Calculated properties

amorphous Ga2O3, O atom (bonded to 3 Ga; 3.41 Å from the defect) at interstitial H (charge -1; as a hydroxyl; nearest metals Ga at 2.5 Å, Ga at 2.6 Å, Ga at 3.1 Å, Ga at 3.1 Å and Ga at 3.2 Å) by r²SCAN (remark: such values missed their lab check; a learned potential made the glass; metals trap two of the electrons; includes a lasting rearrangement of the glass) -> C_Q(¹⁷O) 5.04 MHz, asymmetry η_Q of the quadrupole coupling tensor 0.08
amorphous In-Ga oxide (In:Ga = 1:5), O atom (bonded to 3 Ga at 1.83 to 1.88 Å), defect-free, quenched sample 3 by HSE06 on r2SCAN geometries (remark: such values missed their lab check; a learned potential made the glass) -> C_Q(¹⁷O) 6.07 MHz
amorphous indium gallium zinc oxide with an atomic ratio of In:Ga:Zn = 2:1:2, O atom (bonded to 1 Ga and 2 Zn at 1.80 to 1.98 Å), quenched structure 6, no defects by HSE06 on r2SCAN geometries (remark: such values missed their lab check; a learned potential made the glass) -> C_Q(¹⁷O) 5.35 MHz
amorphous indium gallium zinc oxide with an atomic ratio of In:Ga:Zn = 1:1:2, O atom (bonded to 2 In and 2 Zn; 2.52 Å from the defect) at interstitial H (charge -1; as H on metal; nearest metals Zn at 1.8 Å, Zn at 1.8 Å, Zn at 2.5 Å, Zn at 2.7 Å and In at 3.0 Å) by r²SCAN (remark: such values missed their lab check; a learned potential made the glass; usually not the lowest form at this charge) -> C_Q(¹⁷O) 1.70 MHz, asymmetry η_Q of the quadrupole coupling tensor 0.57
amorphous In-Ga oxide (In:Ga = 2:1), O atom (bonded to 4 In at 2.10 to 2.33 Å), defect-free, quenched sample 3 by r²SCAN (remark: such values missed their lab check; a learned potential made the glass) -> C_Q(¹⁷O) 2.75 MHz, asymmetry η_Q of the quadrupole coupling tensor 0.41
amorphous indium gallium zinc oxide with an atomic ratio of In:Ga:Zn = 3:1:1, O atom (bonded to 3 In and 1 Ga at 2.06 to 2.32 Å), quenched structure 5, no defects by HSE06 on r2SCAN geometries (remark: such values missed their lab check; a learned potential made the glass) -> C_Q(¹⁷O) -1.38 MHz
amorphous indium gallium zinc oxide with an atomic ratio of In:Ga:Zn = 3:2:1, O atom (bonded to 4 In; 3.20 Å from the defect) at an O vacancy (charge +2; the missing O was bonded to 4 In; nearest metals In at 2.3 Å, In at 2.5 Å, In at 2.6 Å, In at 2.9 Å and In at 3.2 Å) by HSE06 on r2SCAN geometries (remark: such values missed their lab check; a learned potential made the glass) -> C_Q(¹⁷O) -2.90 MHz
a-GaZnO (Ga:Zn = 1:2), O atom (bonded to 1 Ga and 2 Zn; 3.70 Å from the defect) at an O vacancy (charge +2; the missing O was bonded to 1 Ga and 3 Zn; nearest metals Ga at 2.1 Å, Zn at 2.4 Å, Zn at 2.4 Å, Zn at 2.6 Å and Zn at 3.3 Å) by HSE06 on r2SCAN geometries (remark: such values missed their lab check; a learned potential made the glass; includes a lasting rearrangement of the glass) -> C_Q(¹⁷O) 5.13 MHz
amorphous In-Zn oxide (In:Zn = 1:2), O atom (bonded to 1 In and 3 Zn; 2.57 Å from the defect) at an O vacancy with one H 2.5 Å away (charge -1; as H on metal; the missing O was bonded to 1 In and 3 Zn; the metals nearest to the vacant site are In at 1.6 Å, Zn at 1.8 Å, Zn at 1.8 Å, Zn at 2.1 Å and In at 3.4 Å) by HSE06 on r2SCAN geometries (remark: such values missed their lab check; a learned potential made the glass; it may ionize in a larger cell; metals trap two of the electrons, and in HSE06 such forms are almost never as stable as charge +1) -> C_Q(¹⁷O) 2.17 MHz
a-GaZnO (Ga:Zn = 1:1), O atom (bonded to 1 Ga and 2 Zn; 3.80 Å from the defect) at interstitial H (charge +1; as a hydroxyl; nearest metals Zn at 2.4 Å, Zn at 2.4 Å, Zn at 2.6 Å, Ga at 2.7 Å and Zn at 2.7 Å) by HSE06 on r2SCAN geometries (remark: such values missed their lab check; a learned potential made the glass; includes a lasting rearrangement of the glass) -> C_Q(¹⁷O) 4.90 MHz
a-GaZnO (Ga:Zn = 5:1), O atom (bonded to 3 Ga; to 4 Ga without the defect; 2.30 Å from the defect) at an O vacancy holding one H (charge -1; as H on metal; the missing O was bonded to 2 Ga and 2 Zn; nearest metals Zn at 1.6 Å, Ga at 1.8 Å, Ga at 2.1 Å, Zn at 2.2 Å and Ga at 3.2 Å) by r²SCAN (remark: such values missed their lab check; a learned potential made the glass; metals trap two of the electrons) -> C_Q(¹⁷O) 4.36 MHz, asymmetry η_Q of the quadrupole coupling tensor 0.62
amorphous indium gallium zinc oxide with an atomic ratio of In:Ga:Zn = 1:3:6, O atom (bonded to 2 In and 2 Zn; 2.59 Å from the defect) at an O vacancy holding one H (charge -1; as H on metal; the missing O was bonded to 1 Ga and 3 Zn; nearest metals Ga at 1.8 Å, Zn at 2.0 Å, Zn at 2.0 Å, Zn at 2.6 Å and In at 3.3 Å) by r²SCAN (remark: such values missed their lab check; a learned potential made the glass; it may ionize in a larger cell; metals trap two of the electrons, and in HSE06 such forms are almost never as stable as charge +1; the sign means little, as η is near 1) -> C_Q(¹⁷O) 2.02 MHz, asymmetry η_Q of the quadrupole coupling tensor 0.97
a-GaZnO (Ga:Zn = 2:1), O atom (bonded to 2 Ga and 2 Zn; 2.76 Å from the defect) at interstitial H (charge -1; as H on metal; nearest metals Ga at 1.5 Å, Zn at 2.4 Å, Ga at 2.5 Å, Ga at 2.9 Å and Ga at 3.3 Å) by r²SCAN (remark: such values missed their lab check; a learned potential made the glass; usually not the lowest form at this charge) -> C_Q(¹⁷O) 2.50 MHz, asymmetry η_Q of the quadrupole coupling tensor 0.82
a-InGaO (In:Ga = 1:1), O atom (bonded to 2 In and 1 Ga; 2.77 Å from the defect) at an O vacancy with one H 2.1 Å away (charge -1; as H on metal; the missing O was bonded to 1 In and 2 Ga; the metals nearest to the vacant site are Ga at 1.4 Å, In at 1.7 Å, Ga at 2.5 Å, Ga at 3.4 Å and Ga at 3.4 Å) by r²SCAN (remark: such values missed their lab check; a learned potential made the glass; the structure isn't a minimum in HSE06; metals trap two of the electrons, and in HSE06 such forms are almost never as stable as charge +1) -> C_Q(¹⁷O) 6.36 MHz, asymmetry η_Q of the quadrupole coupling tensor 0.59
amorphous InGaZnO4, O atom (bonded to 4 Zn; 2.61 Å from the defect) at an O vacancy with one H 2.3 Å away (charge +1; as H on metal; the missing O was bonded to 1 In, 1 Ga and 2 Zn; the metals nearest to the vacant site are Ga at 2.0 Å, Zn at 2.2 Å, Zn at 2.4 Å, In at 3.0 Å and Ga at 3.1 Å) by r²SCAN (remark: such values missed their lab check; a learned potential made the glass; the sign means little, as η is near 1) -> C_Q(¹⁷O) 1.60 MHz, asymmetry η_Q of the quadrupole coupling tensor 0.90
a-InZnO (In:Zn = 5:1), O atom (bonded to 3 In and 1 Zn; 3.82 Å from the defect) at interstitial H (charge +1; as a hydroxyl; nearest metals Zn at 2.5 Å, In at 2.6 Å, In at 2.7 Å, In at 2.9 Å and In at 3.1 Å) by HSE06 on r2SCAN geometries (remark: such values missed their lab check; a learned potential made the glass) -> C_Q(¹⁷O) -2.60 MHz
amorphous In-Ga oxide (In:Ga = 1:2), O atom (bonded to 1 In and 2 Ga at 1.84 to 2.13 Å), defect-free, quenched sample 5 by r²SCAN (remark: such values missed their lab check; a learned potential made the glass) -> C_Q(¹⁷O) 5.42 MHz, asymmetry η_Q of the quadrupole coupling tensor 0.13
amorphous In-Ga-Zn oxide (In:Ga:Zn = 4:1:1), O atom (bonded to 3 In; to 3 In and 1 Ga without the defect; 3.03 Å from the defect) at an O vacancy with one H 3.2 Å away (charge -1; as H on metal; the missing O was bonded to 2 In, 1 Ga and 1 Zn; the metals nearest to the vacant site are Ga at 1.5 Å, In at 1.9 Å, In at 2.1 Å, Ga at 3.7 Å and In at 3.8 Å) by HSE06 on r2SCAN geometries (remark: such values missed their lab check; a learned potential made the glass; it may ionize in a larger cell; metals trap two of the electrons, and in HSE06 such forms are almost never as stable as charge +1; includes a lasting rearrangement of the glass) -> C_Q(¹⁷O) -5.52 MHz
amorphous In-Ga-Zn oxide (In:Ga:Zn = 2:3:1), O atom (bonded to 2 In and 1 Ga; 2.51 Å from the defect) at an O vacancy (charge +2; the missing O was bonded to 3 In and 1 Ga; nearest metals In at 2.4 Å, In at 2.4 Å, In at 2.5 Å, Ga at 2.6 Å and Ga at 2.6 Å) by LAK on r2SCAN geometries (remark: such values missed their lab check; a learned potential made the glass; includes a lasting rearrangement of the glass) -> C_Q(¹⁷O) 4.52 MHz
amorphous indium gallium zinc oxide with an atomic ratio of In:Ga:Zn = 1:2:1, O atom (neighbours Ga at 1.85 Å (which has 4 O), Ga at 1.86 Å (4 O), Zn at 2.03 Å (4 O); 3.43 Å from the defect) at an O vacancy (charge 0; the missing O was bonded to 1 In, 1 Ga and 1 Zn; nearest metals In at 1.3 Å, Ga at 1.7 Å, Zn at 3.2 Å, In at 3.4 Å and Zn at 3.5 Å) by r²SCAN (remark: such values missed their lab check; a learned potential made the glass; includes a lasting rearrangement of the glass) -> C_Q(¹⁷O) 5.38 MHz, asymmetry η_Q of the quadrupole coupling tensor 0.49
amorphous indium gallium zinc oxide with an atomic ratio of In:Ga:Zn = 5:1:3, O atom (bonded to 2 In and 2 Zn; 3.21 Å from the defect) at interstitial H (charge -1; as a hydroxyl; nearest metals Zn at 2.3 Å, Zn at 2.4 Å, In at 2.5 Å, Zn at 2.7 Å and Ga at 2.8 Å) by HSE06 on r2SCAN geometries (remark: such values missed their lab check; a learned potential made the glass; the structure isn't a minimum in HSE06; it may ionize in a larger cell; metals trap two of the electrons, and in HSE06 such forms are almost never as stable as charge +1; includes a lasting rearrangement of the glass) -> C_Q(¹⁷O) -1.08 MHz
amorphous In-Zn oxide (In:Zn = 2:1), O atom (bonded to 3 In and 1 Zn at 2.04 to 2.30 Å), defect-free, quenched sample 4 by HSE06 on r2SCAN geometries (remark: such values missed their lab check; a learned potential made the glass) -> C_Q(¹⁷O) 3.26 MHz
amorphous indium gallium zinc oxide with an atomic ratio of In:Ga:Zn = 1:1:4, O atom (bonded to 4 Zn; 2.97 Å from the defect) at interstitial H (charge -1; as a hydroxyl; nearest metals Zn at 2.5 Å, Zn at 2.5 Å, Zn at 2.5 Å, Zn at 2.8 Å and Ga at 3.2 Å) by LAK on r2SCAN geometries (remark: such values missed their lab check; a learned potential made the glass; it may ionize in a larger cell; metals trap two of the electrons, and in HSE06 such forms are almost never as stable as charge +1) -> C_Q(¹⁷O) 3.33 MHz
amorphous indium gallium zinc oxide with an atomic ratio of In:Ga:Zn = 1:4:1, O atom (bonded to 1 In and 2 Ga; 2.67 Å from the defect) at an O vacancy holding one H (charge -1; as H on metal; the missing O was bonded to 3 Ga; nearest metals Ga at 1.6 Å, Ga at 1.7 Å, Ga at 2.1 Å, Ga at 3.4 Å and Ga at 3.5 Å) by HSE06 on r2SCAN geometries (remark: such values missed their lab check; a learned potential made the glass; metals trap two of the electrons, and in HSE06 such forms are almost never as stable as charge +1) -> C_Q(¹⁷O) 4.92 MHz
amorphous indium gallium zinc oxide with an atomic ratio of In:Ga:Zn = 10:1:1, O atom (bonded to 3 In; 3.26 Å from the defect) at an O vacancy (charge 0; the missing O was bonded to 2 In and 1 Ga; nearest metals In at 1.7 Å, Ga at 1.8 Å, In at 2.6 Å, Zn at 3.7 Å and Ga at 3.8 Å) by LAK on r2SCAN geometries (remark: such values missed their lab check; a learned potential made the glass) -> C_Q(¹⁷O) 5.27 MHz
a-GaZnO (Ga:Zn = 1:5), O atom (bonded to 2 Ga and 1 Zn at 1.83 to 2.01 Å), quenched structure 4, no defects by HSE06 on r2SCAN geometries (remark: such values missed their lab check; a learned potential made the glass) -> C_Q(¹⁷O) 5.26 MHz
amorphous indium gallium zinc oxide with an atomic ratio of In:Ga:Zn = 2:1:3, O atom (bonded to 1 In and 2 Zn; 3.87 Å from the defect) at an O vacancy holding one H (charge +1; as H on metal; the missing O was bonded to 3 In; nearest metals In at 2.1 Å, In at 2.2 Å, In at 2.6 Å, Ga at 2.7 Å and Ga at 3.2 Å) by r²SCAN (remark: such values missed their lab check; a learned potential made the glass) -> C_Q(¹⁷O) 3.78 MHz, asymmetry η_Q of the quadrupole coupling tensor 0.80